Simulation summary

Crystal	Space group	System	Functional	Result
TiSn3S4Te4	C2	Bi substituting for Sn (next to 2 S and 4 Te), 1 in 6	DFT-PBEsol	mean density of states in a window of roughly ±0.4 eV centred on E_F 0.392 states/eV per atom
La6P5S(010)	C2/m	thickness t = 18.9 Å	HSE03	work function Φ 2.90 eV